Calculated properties

compound; symmetry; case; theory; energy of cleavage [J/m2]
Sn3S2Se4; R3, No. 146; ultrathin sheet, 2-layer slab; PBE+D3(BJ); 0.36